At the DFT-r2SCAN level, slip by 1/2[1-10] on the (110) plane in NbC (Fm-3m, cubic) (remark: not checked against measurements) shows an unstable stacking fault energy γ_usf with relaxation only normal to the slip plane of 1477 mJ/m², a fractional slip displacement at the energy maximum, relaxed only along the plane normal of 0.5 and an ideal shear strength (atoms relaxed only normal to the slip plane) of 22.46 GPa.

At the RPBE//rev-vdW-DF2 level, the reaction CNH* → NH* + C* on Si-terminated ZrSi2(021) (axes c < a < b) (remark: not checked against measurements) shows a ΔE_r (each adsorbed species calculated separately) of -1.42 eV.

At the binary-encounter-Bethe (BEB) theory on Hartree-Fock orbitals with an ωB97M-V threshold level, gaseous NbO(NH2)3 (name: triamidooxoniobium) (remark: not checked against measurements; Hartree-Fock's electronic state may differ from DFT's; a structure keeps a stray imaginary mode) shows a total electron impact ionisation cross-section at 10 eV of 0.144 Å², a total electron impact ionisation cross-section at 12 eV of 0.512 Å², a total electron impact ionisation cross-section at 15 eV of 1.67 Å², a total electron impact ionisation cross-section at 20 eV of 4.34 Å², a total electron impact ionisation cross-section at 30 eV of 8.30 Å² and a total electron impact ionisation cross-section at 50 eV of 11.8 Å².

At the CCSD(T)//ωB97X-D3(BJ) level, the appearance of Br⁺ from gaseous SiBr3 under electron impact (co-products: SiBr2 + 2 e⁻) (remark: not checked against measurements) shows a thermochemical threshold E_th(0 K) of 13.78 eV.

At the r²SCAN+rVV10 level, the reaction HCl(g) → Cl(surface) + 1/2 H2(g) on initially bare Cu(110), after adsorbing 5.6 Cl per nm² (0.72 nm² cell) (remark: this method missed its lab check) shows a coverage-averaged reaction energy, 0 → this coverage of -1.61 eV.

According to r²SCAN + Boltzmann transport with a constant relaxation time, Lu8Te (P-62m, hexagonal) (cell and coordinates from the r²SCAN meta-GGA) (remark: this method missed its lab check on Hall coefficients for a constant mean free path; a component's sign depends on the scattering that is assumed; so anisotropic that a polycrystal's value can lie far from the mean) has an ordinary low-field Hall coefficient R_H for B ∥ a at 295 K (negative for electrons) of -4.08 ×10⁻¹⁰ m³/C, a low-field ordinary Hall coefficient R_H at 295 K for B ∥ c of -40.0 ×10⁻¹⁰ m³/C and an orientation-averaged normal Hall coefficient at 295 K (low field, negative for n-type conduction) of -16.0 ×10⁻¹⁰ m³/C.

According to r²SCAN+rVV10, a free-standing (111) film of 8 cation layers cut from monoclinic (P21/c) Hf0.5Zr0.5O2 (Hf and Zr in alternate planes, bare) (remark: this method missed its lab check) has a deviation of the cation interplanar spacing d_1,2 from its bulk value (planes indexed from the surface, averaged over the two film surfaces) of -0.2 %, a deviation of the cation interplanar spacing d_2,3 from its bulk value (planes indexed from the surface, averaged over the two film surfaces) of 0.2 %, a deviation of the cation interplanar spacing d_3,4 from its bulk value (planes indexed from the surface, averaged over the two film surfaces) of 0.2 % and a deviation of the cation interplanar spacing d_4,5 from its bulk value (planes indexed from the surface, averaged over the two film surfaces) of 0.1 %.

According to r²SCAN-D4//ωB97X-D3(BJ), the gas-phase dissociative ionization e⁻ + MoOCl(NEtMe) → MoO(NEtMe) + Cl⁺ + 2 e⁻ (remark: not checked against measurements; a ground state's spin is unsure) has a thermochemical threshold E_th(0 K) of 17.48 eV.